Simulation summary

Ca2Pd2In in C2/c was studied in BEEF-vdW, where its mean density of states in a window of roughly ±0.4 eV centred on EF equals 0.463 states/eV per atom.
Within vdW-DF-C09, a neutral Pd-site vacancy (V_Pd) in Pd3AuP8 in R-3 (24-atom cell) is found to have a mean density of states in a window of roughly ±0.4 eV centred on EF of 0.371 states/eV per atom.
Within r²SCAN, Ti2PdN in R-3m (remark: doubtful: the average over energy may be far from the value at the Fermi level itself, and can even change the other way) is found to have a mean density of states in a window of roughly ±0.4 eV centred on EF of 0.618 states/eV per atom.
Within r²SCAN, Co2Zr3Si4 in C2/m is found to have a formation enthalpy of -0.80 eV atom⁻¹.
Within PET-OMAD-S (machine-learned potential), the Pb4GeTe5 (11-20) surface in R-3m (6.7 Å film) is found to have a surface energy per unit area of 0.52 J/m^2.
As substituting for Ge (site 1 of 2) in SrGe2 in R-3m (1 in 16) was studied in HSE (remark: doubtful: it includes the strain energy of another functional's geometry), where its ΔE_sub equals -0.10 eV.
the Zr8Bi (001) surface in I4/mmm (4.2 Å film) was studied in r²SCAN, where its surface energy per unit area equals 1.41 J/m^2.
Within HSE, the Pb3Sn2S2Te3 (010) surface in Cm (8.7 Å film) is found to have a calculated E_gap of 1.23 eV.
Within GGA-PBEsol, TiRhCuAl in F-43m is found to have a mean density of states in a window of roughly ±0.4 eV centred on EF of 0.692 states/eV per atom.
the Ba3WO6 (010) surface in C2/m (6.1 Å film) was studied in HSE, where its nearest-neighbor distance averaged over all atoms equals 2.101 Å, its slab thickness between the outermost nuclei equals 4.819 Å and its shortest nearest-neighbor distance equals 1.799 Å.
Ag2HgSnSe2Te2 in Fmm2 was studied in r2SCAN+SOC, where its mean density of states in a window of roughly ±0.4 eV centred on EF equals 0.105 states/eV per atom.
HfSnS4 in P21/m was studied in r2SCAN+D3(BJ), where its volume per atom equals 22.7 Å³/atom.
YSc2Ni3 in P4/mmm was studied in PET-OMat-S (machine-learned potential), where its volume per atom equals 16.9 Å³/atom.
Ta3Mo in Pmma was studied in PET-OMAD-S (machine-learned potential), where its volume per atom equals 17.0 Å³/atom.
Within HSE, the (100) surface of PdAu3In2 in C2/m (17.8 Å film) is found to have a mean density of states in a window of roughly ±0.2 eV centred on EF of 0.267 states/eV per atom.
Within r²SCAN, the Rh2CoAl (11-20) surface in P3m1 (4.0 Å film) is found to have a WF of 4.44 eV.
ZrTa7C4 in P3m1 was studied in r²SCAN, where its vt (polycrystal) equals 3.208 km s⁻¹ and its ΘD (elastic) equals 439.1 K.
The (001) surface of LaZr8 in I4/mmm (9.0 Å film) was studied in r2SCAN+SOC, where its surface energy per unit area equals 1.36 J/m^2.
A neutral Ga vacancy (site 3 of 3) in Ga5AlP2Sb4 in P1 (24-atom cell, from the pure elements) was studied in GGA-PBEsol (remark: doubtful), where its defect formation enthalpy ΔHf equals 2.23 eV.
Within SevenNet-l3i5 (machine-learned potential), Sc4SbTe3 in Cmmm is found to have a volume per atom of 25.5 Å³/atom.
Within HISS, the AuAg6Zn2 (001) surface in C2/m (9.5 Å film) (remark: doubtful: it includes the strain energy of another functional's geometry) is found to have a surface energy per unit area of 0.91 J/m^2.
Within HISS, the (100) surface of perovskite YGaO3 in Pnma (5.5 Å film) is found to have an ionization potential of 7.30 eV.
Within MACE-MPA-0 (machine-learned potential), the CoAg3Al3 (11-20) surface in R3m (7.1 Å film) is found to have a surface energy per unit area of 0.92 J/m^2.
Within r²SCAN, Sr2ScTiO6 in C2/m is found to have a spin polarization P close to the Fermi level of -54.67 % and a maximum local spin moment of 0.180 μB.